DFT results

Task: estimate the r²SCAN result for Na2Sr3 (space group P63/mmc).
Answer: minimum over directions of the r2SCAN phonon-limited resistivity ρ at room temperature 15.04 micro-ohm cm, maximum-to-minimum directional resistivity ratio from the r²SCAN functional 1.34, ρ_ph(77 K) from Ziman's formula with r2SCAN 4.10 micro-ohm cm, r2SCAN phonon-limited TCR at room temperature 0.339 % per K, Drude momentum relaxation time at room temperature calculated with r²SCAN 29.1 fs and intraband plasma energy at the r2SCAN level 3.05 eV

Q: What does r²SCAN give for strontium lanthanum gallate (SrLaGaO4) (space group I4mm)?
A: The volume per atom is 13.3 Å³ per atom.

Q: What does r2SCAN+rVV10, from the optical spectrum give for YCCl (space group C2/m) (wavelength: 633, thickness: 10)?
A: The Drude plasma energy ħω_p is 3.92 eV.

Task: estimate the r²SCAN result for MgHfF6 (space group R-3).
Answer: mass density 4.37 g/cc, E_hull (compound itself excluded from the hull) -10 meV/atom and atomization energy per atom 5.66 eV atom⁻¹